Calculations on TbTe (100) deposited on t-ZrO2 (101) with r2SCAN+rVV10 (remark: this method failed a lab check: work of separation) yield a work of separation per unit area of 0.90 J/m².
Calculations on R-3m PtTe(0001) on Cmcm ZrTe5(010) with r2SCAN+rVV10 yield a work of separation per unit area of 0.24 J/m², a shortest interatomic distance across the interface of 3.72 Å and a contact potential difference V_CPD of 0.29 eV.